trigonal Nb2C (space group P-3m1, #164), single platinum impurity atom
functional: r2SCAN meta-GGA
heat of solution of Pt: 1.21 eV
heat of solution of Pt at saturation: 2.38 eV
change of volume by one atom of Pt: -3.3 Å³

Ca4Ti3O10 (space group Pbca)
functional: G0W0 with the Bethe-Salpeter equation (from r2SCAN)
theoretical optical gap by G0W0 and the Bethe-Salpeter equation: 3.99 eV
energy of the lowest direct exciton by G0W0 and the Bethe-Salpeter equation: 4.03 eV
theoretical binding energy of the exciton that the optical gap counts: 0.39 eV

M'-LuTaO4 (space group P2/c, #13)
functional: HSE06 hybrid DFT
theoretical band gap: 5.78 eV

Cu4BiP10 (space group R3m), (0001) surface
functional: r2SCAN meta-GGA
surface energy: 0.70 J/m2

tetragonal Zr4AlSi (space group I422, #97)
functional: RPBE
adsorption energy of NH by RPBE: -1.65 eV

orthorhombic Li4Sr3P4 (space group Immm, #71)
functional: r2SCAN meta-GGA
bulk modulus: 49 GPa

rock-salt KCl (space group Fm-3m)
functional: RPA on RPBE's orbitals, for r2SCAN's lowest face
surface energy by the RPA: 0.18 J/m²

KBa7W8O32 (space group P1), (1-10) surface
functional: r2SCAN meta-GGA
surface energy: 0.52 J/m2